## polar o-phase (Pca21) HfO2 (100) film with 6 layers of metal ions and vacuum on both sides, c as the polar axis, adsorbate-free 1×2 supercell of area 51 Å² containing 2 La_Hf and 1 V_O, dopants in the second cation layer from the surface
LDA on r2SCAN+rVV10 geometries results
remark: the same calculation in r2SCAN+rVV10 missed its lab check; includes a move of the O vacancy to the surface; the doped film is only metastable with the dopants in the middle
segregation energy E_seg relative to the centre of the film (negative if favourable): -0.614 eV per La

## unsupported (-111) nanosheet comprising 6 cationic layers of m-ZrO2 (P21/c), clean surfaces, 2 La substituting for Zr and 1 O vacancy per 44 Å² cell, dopants in the subsurface (second) cation layer
PBEsol on r2SCAN+rVV10 geometries results
remark: the same calculation in r2SCAN+rVV10 missed its lab check
segregation energy E_seg relative to the centre of the film (negative if favourable): -0.263 eV per La

## freestanding Hf0.5Zr0.5O2 membrane with (101) faces and 6 cation layers, derived from the tetragonal P42/nmc polymorph, indexed on a 3.6 × 3.6 × 5.2 Å cell, Hf and Zr in alternate planes, bare, doped with 1 La for Hf and 1 interstitial H per 45 Å² cell, dopants in the outermost cation layer
LDA on r2SCAN+rVV10 geometries results
remark: the same calculation in r2SCAN+rVV10 missed its lab check; the doped film is only metastable with the dopants in the middle
segregation energy E_seg relative to the centre of the film (negative if favourable): -2.727 eV per La